Formula	Space group	Case	Functional	Remark	Result
ottemannite tin sesquisulfide	Pnma	S-site vacancy (V_S), growth environment most conducive to this defect, lattice site 4c (0.28, 0.25, 0.71)	r²SCAN+rVV10 with HSE06 band edges	further charges may be stable	defect formation energy at the valence band maximum (q = +2) 0.58 eV; defect formation energy at the valence band maximum (q = 0) 1.22 eV
Si2SeS3	Cm	S-site vacancy (V_S), at (0.89, 0, 0.1) on Wyckoff site 2a, growth optimized to form this defect	r²SCAN+rVV10 with HSE06 band edges	-	defect formation energy at the valence band maximum (q = 0) 1.55 eV; defect formation energy at the valence band maximum (q = -1) 4.75 eV; defect formation energy at the valence band maximum (q = -2) 8.63 eV
AgZn2GaSe4	I-42m	Zn vacancy, in the growth that favours it most	r²SCAN with HSE06 band edges	-	defect formation energy at the valence band maximum (q = +3) 2.16 eV; defect formation energy at the valence band maximum (q = +2) 1.70 eV; defect formation energy at the valence band maximum (q = +1) 2.09 eV; defect formation energy at the valence band maximum (q = 0) 1.93 eV; defect formation energy at the valence band maximum (q = -1) 2.23 eV; defect formation energy at the valence band maximum (q = -2) 2.72 eV
α-Si3N4	P31c	Zn on Si's site, site 6c at 0.09 0.83 0.29, in the growth that favours it most	r²SCAN with HSE06 band edges	further charges may be stable	defect formation energy at the valence band maximum (q = -1) 6.12 eV; defect formation energy at the valence band maximum (q = -2) 8.09 eV